DFT results

TaC (Fm-3m), Ag on Ta's site, rich limits set by the pure elements or spontaneous vacancies, ignoring other compounds / r²SCAN (remark: not checked against measurements) / Ag impurity formation energy in the Ta-rich limit, referenced to bulk Ag 4.76 eV / Ag impurity formation energy in the C-rich limit, referenced to bulk Ag 4.13 eV